## bare TiN(100) against amorphous Al2O3 terminated by 7.2 OH per nm², initial uptake of bis(ethylbenzene)molybdenum after the inhibitor 3-hexyne (100 Pa; a full layer wherever it stays), precursor partial pressure 10 Pa
transition-state theory on rev-vdW-DF2//r2SCAN+rVV10 (no better than guessing on published processes) results
remark: this method missed its lab check on sticking probabilities; first steps on ideal surfaces, not a film's selectivity; one patch of a glass that a learned potential made; the limits are for a further step that takes 1 s or no time; the slab has a lower form; this approach missed its lab check on selectivity; uptake on Al2O3 may be too low; uptake on TiN(100) may be too low
lower limit of log10(uptake rate on TiN(100) / uptake rate on Al2O3) at 250 °C: 3.9
upper limit of log10 of the uptake rate on TiN(100) over that on Al2O3 at 250 °C: 7.3